DFT results

With DFT (LDA), we obtain for HfZrC (space group P3m1, trigonal) a density of states within about 0.2 eV of the Fermi level of 0.637 states/eV per atom and a mean Fermi velocity of 3.060 10⁵ m/s.